r²SCAN predicts that the (010) facet of CuSi₃Ti₃ in #63 has a surface energy of 1.95 J m-2.
r²SCAN gives B₂Ru₃ in #194 a cell volume per atom of 10.8 Å^3/atom.
r2SCANh gives Al₈Cu₁₅In₈RhS₃₂ in #3 a computed bandgap energy of 1.72 eV.
HSE predicts that F₈Ga₄H₃O₄Rb in #8 has a computed bandgap energy of 4.82 eV.
r²SCAN predicts that the (100) surface of Ra2CeOsO6 in Fm-3m (on: cation) has an O adsorption energy at a metal or metalloid cation site of -0.39 eV.
r²SCAN gives the (001) facet of AlRh in #62 a workfunction of 4.13 eV.
r2SCAN+rVV10 predicts that the (100) facet of Sb₂Se₂Te in #62 has an IP of 5.17 eV.
r²SCAN predicts that the (110) facet of CuGeTi in #139 has a surface energy of 1.59 J m-2.
HSE gives V2O5 in C2/m a computed bandgap energy of 3.83 eV. Measurements on V2O5 (orthorhombic, Pmmn) find an optical gap of 2.2 eV (single crystal, optical absorption edge).
r2SCAN+rVV10 predicts that Li₂NaO₇P₂Tl in #20 has a cell volume per atom of 12.7 Å^3/atom.
the study of a defect in HSE06 (with r2SCAN's lattice and size correction) predicts that a Vac_P center in CuIn₃P₂S₂ in #115 has an EA − E_VBM of the defect (HSE06) of 0.52 eV, a HSE06-calculated depth of the deepest anion vacancy defect level, measured from the nearer of the VBM and CBM of 0.52 eV and a HSE06 donor ionization energy of 0.56 eV.
r2SCAN+rVV10 predicts that H₄Li₂O₆Te in #12 has a G of 38 GPa and a tensile modulus of 93 GPa.
r2SCAN+rVV10 predicts that F₂₅Li₂Mg₂₂N₇ in #38 has a single-particle level of the hole polaron measured from the VBM of 2.84 eV and an energy gain upon hole self-trapping of 1.33 eV.
r2SCAN+rVV10 gives AgAlB₄Cd₄F₂₆ in #2 a net magnetization of 0.00 Bohr magnetons per atom.
HSE predicts that CsF₃GaH₂N in #19 has a computed bandgap energy of 5.42 eV.
a learned potential (on structures that it relaxed and DFT didn't) gives tetragonal LiMnO2 in I41/amd (ion: Li, by: vacancy, directions: 3) a Li vacancy migration barrier for 3D diffusion (machine-learning potential) of 0.23 eV.
HSE predicts that Au₂Bi₃La₅Sb₂ in #160 has a computed bandgap energy of 0.00 eV.
r2SCAN+rVV10 predicts that the (10-1) surface of CsAgHfTe3 in P21/m has a surface energy of 0.32 J m-2.
r²SCAN gives GeO₆Pb₂Ti in #225 a cell volume per atom of 11.7 Å^3/atom.
r2SCAN+rVV10 gives In₂Mg₂S₄Se in #164 a bulk elastic modulus of 43 GPa.
HSE gives AcBi₇O₄₈Sc₇Sr₁₆Ta in #2 a net magnetization of 0.00 Bohr magnetons per atom.
band alignment (HSE06, as a correction to r2SCAN+rVV10) predicts that the (001) surface of Na2SrTeI2 in I4/mmm (against: InP) has an electron injection barrier from InP at the most stable face (HSE06) of 2.16 eV, a VBO for holes coming from InP (HSE06, most stable face) of -0.39 eV and a HSE06 limiting barrier height for carriers from InP of -0.39 eV.
HSE06+D3 predicts that N2H8ThW6S20Br8Cl6 in P-1 has an enthalpy of formation of -0.65 eV/atom.
r2SCAN+rVV10 gives Ca4Zn2Sb2Te3 in P-3m1 an enthalpy of formation of -1.30 eV/atom.